Computed values

Task: estimate the DFT-r2SCAN result for rutile GeO₂.
Answer: mean surface energy of the equilibrium shape 1.40 J/m², share of the equilibrium shape on its main form of face 27 %, flatness of the equilibrium shape 1, elongation of the equilibrium shape 1.6, sphericity of the equilibrium shape 0.93 and formation energy of a 5 nm particle -1.713 eV per atom

Q: What does DFT-r2SCAN give for Al3HS4 in C2?
A: The volume is 21.0 Å³ per atom.

Q: What does DFT-r2SCAN give for the (011) surface plane of IrPd₂Sb₂Te in Pnma?
A: The work function is 4.72 eV.

Task: estimate the DFT-HSE06 result for GdMgAlSiN₄ in I4̄.
Answer: energy of formation -1.29 eV per atom